Computed values

According to PBEsol+DMFT, Ca1 Ni3 O8 Ru1 in R3̄m, No. 166 has a max. long-lived d moment (PM state) of 2.175 μ_B and a largest unscreened (instantaneous) d-shell local moment of 2.566 μ_B.
According to PBEsol+DMFT, Fe1 Rh4 Sn2 Zn1 in P4/mmm, No. 123 (remark: not the ground state) has a max. long-lived d moment (PM state) of 2.903 μ_B and a largest unscreened (instantaneous) d-shell local moment of 3.027 μ_B.
According to PBEsol+DMFT, Fe6 Ga1 Ge1 in P6̄m2, No. 187 has a max. long-lived d moment (PM state) of 1.638 μ_B, a largest unscreened (instantaneous) d-shell local moment of 2.268 μ_B and a ratio of the quasiparticle effective mass to the band mass of 4.249.
At the PBEsol+DMFT level, Co2 Ni1 Pd6 in Fmmm, No. 69 shows a max. long-lived d moment (PM state) of 1.898 μ_B and a largest unscreened (instantaneous) d-shell local moment of 2.008 μ_B.